- Pt₄PdNi₅ (P4/mmm, tetragonal): MACE-MPA-0 (machine-learned potential) formation enthalpy -0.07 eV atom⁻¹
- Hg₂Zn₃SeS₃Te (Pm, monoclinic): PET-OMAD-S (machine-learned potential) formation enthalpy -0.43 eV atom⁻¹
- BaTiPt (P4/nmm, tetragonal): DFT (PBEsol) formation enthalpy -0.57 eV atom⁻¹
- Ni5PdC2 (C2): r2SCAN meta-GGA formation enthalpy 0.10 eV atom⁻¹
- Mo2SeTe3 (C2/m), sheet, 1 layer: vdW-DF-C09 formation enthalpy -0.21 eV atom⁻¹
- Cs₂NiBi₂ (Cmcm, orthorhombic): r2SCAN meta-GGA formation enthalpy -0.33 eV atom⁻¹
- CoCu₃Al (I4mm, tetragonal): SevenNet-0 (machine-learned potential) (remark: doubtful: it relaxed to a cell whose proportions differ from the given one's by over 8%) formation enthalpy -0.03 eV atom⁻¹
- CsSnBiBr₆ (P-31c, trigonal): PET-OMAD-S+D3(BJ) (machine-learned potential) (remark: doubtful: it relaxed to a cell whose proportions differ from the given one's by over 8%) formation enthalpy -1.22 eV atom⁻¹